Computed values

According to DD-PBE0 on HSE06 geometries, a pair made of a silicon substitutional on aluminum and a native nitrogen interstitial in wurtzite AlN (P63mc) (charge -1, spin 1/2, about C1 symmetry, nucleus: Al with 4 N at 1.89 to 1.91 Å, 2.69 Å from the atom with the most spin) (remark: this charge is never the stable one; the isotropic part lacks core polarization) has an isotropic ²⁷Al HFCC of -2.91 MHz and a ²⁷Al dipolar hyperfine coupling b (A∥ = a_iso + 2b) of 6.89 MHz.
According to HSE06, interstitial Rh in alpha-Al2O3 (R-3c) (charge 0, spin 1/2, about C1 symmetry, nucleus: Al with 5 O at 1.80 to 1.98 Å, 2.42 Å from the atom with the most spin) (remark: the isotropic part lacks core polarization) has an isotropic ²⁷Al HFCC of -20.5 MHz and a ²⁷Al dipolar hyperfine coupling b (A∥ = a_iso + 2b) of 0.53 MHz.